Cu2GeO3 (space group Cm, monoclinic), non-spin-polarized by HSE -> cell volume per atom 11.0 A^3/atom